Y4Rh4Ga (space group C2/m); r2SCAN meta-GGA; elastic modulus c$_{46}$ 0.0 GPa
MgFeAlO$_4$ (space group P4$_1$22, #91); r²SCAN+U; effective hole mass parallel to the ab plane 1.8 m0; hole effective mass along c 7.3 m0
MgNi$_2$Pt$_9$ (space group P4/mmm, #123); r2SCAN meta-GGA; d ln μ/d ln V of the magnetic moment μ 1.09; bulk modulus −V(∂P/∂V) 236 GPa
C$_6$H$_{15}$Cu$_6$NS$_5$ (space group P$\bar{1}$, #2); r²SCAN+rVV10 shifted to the HSE06 gap; long-wavelength refractive index 2.09; high-frequency dielectric constant 4.37; index of refraction at 589 nm 2.22; double refraction at long wavelengths 0.045; birefringence at 589 nm 0.112; direct optical absorption onset E$_{onset}$ at 1 μm⁻¹ 2.64 eV
CoPdSb$_4$ (space group P2/m, #10); r2SCAN meta-GGA; 5p orbital population per Sb atom (occupied states) 3.3; barycentre of the filled part of the Sb 5p band referenced to the Fermi energy -3.15 eV
Ba2RhZn (space group R3m); r²SCAN+rVV10; N_5d(E$_F$) of Ba in states/(eV·Ba atom) 0.71; N_4d(E$_F$) of Rh in states/(eV·Rh atom) 0.46; N_3d(E$_F$) of Zn in states/(eV·Zn atom) 0.014
MgCrP$_2$O$_7$ (space group P$\bar{1}$, #2); r²SCAN+U; ΔE$_f$ -2.6 eV/atom
Sr$_2$Bi$_2$O$_5$ (space group Pnma, #62); r2SCAN meta-GGA; mean Bader charge on strontium atoms 1.63 e; mean Bader charge on bismuth atoms 1.65 e; mean Bader charge on oxygen atoms -1.31 e
Ag$_2$CuRhCl$_6$ (space group P1, #1); r²SCAN+rVV10; m$_e$* (DOS) 1.9 m0; N$_c$ at 300 K 6.8e+19 cm⁻³; energy separation to the next conduction band 0.40 eV; m$_h$* 4.7 m0; hole density-of-states effective mass 7.8 m0; valence-band effective DOS at 300 K 5.4e+20 cm⁻³
CuMgScSe3 (space group P21/m); r2SCAN meta-GGA; elastic modulus c$_{46}$ 6.6 GPa
Tl$_3$SCl (space group C2/m, #12); r²SCAN + SOC; spin splitting ΔE$_{VB}$ 0.00 meV; valence-band spin-splitting constant 0.00 eV Å; spin-orbit-induced spin splitting in the conduction band 0.00 meV; conduction-band spin-splitting coefficient α 0.00 eV Å
SrMg$_{30}$FeO$_{32}$ (space group P4/mmm, #123); r²SCAN+U; ΔE$_f$ -3.0 eV/atom
RbAuSe (space group Cmcm, #63); HSE06 hybrid DFT; theoretical band gap 2.7 eV
Zn$_2$CrTa$_2$O$_8$ (space group P$\bar{1}$, #2); r²SCAN+U; average electron effective mass 4.40 m0
YMg$_2$ZnSn$_2$ (space group Pmc2$_1$, #26); r2SCAN meta-GGA; interband imaginary permittivity ε″ at 0.5 eV 51; interband imaginary permittivity ε″ at 0.75 eV 31; interband imaginary permittivity ε″ at 1 eV 25; interband imaginary permittivity ε″ at 1.25 eV 28; interband imaginary permittivity ε″ at 1.5 eV 27; interband imaginary permittivity ε″ at 2 eV 27
Sc$_2$MgAu$_3$ (space group P$\bar{3}$m1, #164); r2SCAN meta-GGA; mean Bader atomic volume of scandium 10.8 Å3; mean Bader atomic volume of magnesium 6.0 Å3; mean Bader atomic volume of gold 28.3 Å3